First-principles data

Ag2AsPSr2 (space group No. 187) by HSE06 → electron effective mass 0.06 electron masses
HgMgS2 (space group No. 8) by TASK → electron effective mass 0.23 electron masses
GeMg2P4Si (space group No. 82) by HSE06 → electron effective mass 0.36 electron masses
InN4ScY2 (space group No. 12) by HISS → electron effective mass 0.38 electron masses